Compound & Symmetry & Case & Theory & Remark & Result & experiment \\
\hline
SnGeSeTe & Pmmm & - & WC & doubtful: it includes the strain energy of another functional's geometry & ΔH$_f$ -0.2 eV/atom & - \\
Pt1 S2 & R$\bar{3}$m & P = 2 GPa & DD-r²SCANH & - & computed E$_{gap}$ 1.7 eV & Pt1 S2 (P-3m1) at ambient pressure: band gap = 0.95 eV (layer-type structure) \\
Co1 P1 Se1 & P2$_1$/c & P = 6 GPa & HSE06 & - & d$_{max}$ from P to its first coordination shell 2.286 angstrom; ΔV/V -3.855 % & - \\
CsTaF6 & R-3 & - & PBEsol & - & unit-cell parameter a 6.499 angstrom; theoretical density 3.363 g/cm³; avg. NN distance r$_{NN}$ 2.048 angstrom & - \\
In2Ga2ZnCuO8 & Pm & -2% uniaxial strain along [010] & r2SCAN & - & average volume per atom 12 A^3/atom & - \\
F3 O3 S1 Tl3 & R3 & - & HSE06 & - & average volume per atom 26 A^3/atom & - \\
ReMo3O12 & Im-3m & - & PBEsol & - & arithmetic mean of the Voigt and Reuss shear moduli 122.0 GPa; VRH Young's modulus 311.6 GPa; elastic stiffness c11 599.0 GPa; elastic stiffness c12 50.25 GPa; elastic stiffness c44 65.88 GPa; polycrystalline Poisson's ratio ν (Hill average) 0.277 & - \\
BaCaCuZn4Ge3 & P-4m2 & -3% biaxial strain in the (001) plane & HSE06 & - & computed E$_{gap}$ 0.0 eV & - \\